Computed values

cubic Ti-Pd-Sn compound Ti6PdSn in Pm-3, no. 200
functional: DFT (PBEsol)
K_0: 135 GPa

monoclinic PbSi4GeC4 in Cm, no. 8
functional: PET-OMat-S (machine-learned potential)
K_0: 140 GPa